Simulation summary

C15H12ClN3O (space group P-1) / r²SCAN+rVV10 / stiffness matrix element C45 1.9 GPa / stiffness matrix element C46 -2.1 GPa / stiffness matrix element C56 -1.2 GPa